DFT results

Within HSE06, K2NbO3(OH) (P21) is found to have a calculated least direct gap of 4.14 eV.
tetragonal KZn2Sb2 (I4/mmm) was studied in r2SCAN+rVV10, where its calculated band gap equals 0.00 eV.